## rutile tin(IV) oxide, O monovacancy (V$_\text{O}$), charge +1, spin 1/2, about C2v symmetry, nucleus: Sn with 6 O at 2.05 to 2.09 Å, 3.7 Å from the atom with the most spin, mean of 4 alike
r2SCAN on HSE06 geometries results
remark: the isotropic part lacks core polarization
isotropic component of the tin-119 hyperfine tensor: -276 MHz
¹¹⁹Sn dipolar hyperfine coupling T (A∥ = a$_{iso}$ + 2T): -3.17 MHz